At the DFT (PBE) level, a neutral Sn monovacancy (3-fold site) in Sn2CGe in R3m (28-atom cell) shows an electronic DOS in a window of about ±0.4 eV centered on the Fermi energy of 0.286 states/eV per atom.
According to DFT (PBEsol), a substitutional B dopant in a sheet of C (1 in 32) has a vacuum work function of 5.2 eV.
At the SevenNet-l3i5 (machine-learned potential) level, B substituting for C (next to 2 Hf and 4 Zr) in HfZr4C2N3 in Cm (1 in 6) shows a substitutional energy of 0.8 eV.
At the DFT (PBEsol) level, CsAg2Cl2I in P21/m shows a volume per atom of 32 Å^3/atom.
According to DFT (LDA), a freestanding sheet of antimonselite (Sb2Se3) (1 layer) has a calculated bandgap energy of 0.7 eV. Experiment gives bulk Sb2Se3 (Pnma) a band gap of 1.18 eV (298 K).
At the DFT (PBEsol) level, the (11-20) surface of α-LiGaO2 in R-3m (4.4 Å film) shows an E_surf of 1.7 J m⁻².
According to DFT (r2SCAN), a neutral Fe vacancy in FeCoNi in Imm2 (27-atom cell, from the pure elements) (remark: doubtful: it includes the strain energy of another functional's geometry) has an E_form of 1.2 eV.
According to PBE+D3(BJ), Li2Mo6P3Cl3 in Pm has a volume per atom of 18 Å^3/atom.
According to HSE06@PBE, Ga3AlP4 in Pmm2 has a calculated largest gap near EF of 2.274 eV and a calculated ε(lowest unoccupied) − ε(highest occupied) of 2.274 eV.
At the HSE06@PBE level, a (010) slab of Li2TaNbO6 in Amm2 (6.6 Å film) shows a valence band maximum below the vacuum level of 9.0 eV.
According to SCAN, a neutral Pt self-interstitial in CdPtF6 in R-3 (32-atom cell, from the pure elements) (remark: doubtful: it includes the strain energy of another functional's geometry) has an E_form of 2.6 eV.
According to DFT (PBEsol), HfZrO4 in P21/c has an a of 5.807 Å, a b lattice parameter of 4.832 Å, a unit cell dimension c of 5.806 Å, a theoretical density of 7.369 g/cm^3, an avg. NN distance rNN of 2.079 Å and a β angle of the conventional unit cell of 112.6 °.